First-principles data

- glassy SiO₂, one Kr atom: rev-vdW-DF2 on r2SCAN+rVV10 geometries (remark: not checked against measurements; a learned potential made the glass) barrier to permeation (highest point of the easiest path through the glass, relative to the free gas, median over 5 cells) 1.73 eV, barrier to diffusion (highest point of the easiest path through the glass, relative to the lowest site, median over 5 cells) 1.87 eV
- amorphous InGaZnO4 with 6.9 OH per nm², N atom (bonded to 2 C and Zr, and to Ga of the surface) of intact adsorbed Zr(NMe2)4, coverage 0.86 per nm²: r2SCAN on r2SCAN+rVV10 geometries (remark: one small patch, and a learned potential made the glass; the surface is metastable, as it has a lower form; at best metastable, as a reacted form is lower) Bader charge of N (ground state) -1.29 e, Bader charge of N (with the core hole, counting its charge) -1.21 e, adsorbate's gain of Bader electrons with the core hole (which overstates the charge transfer) 0.23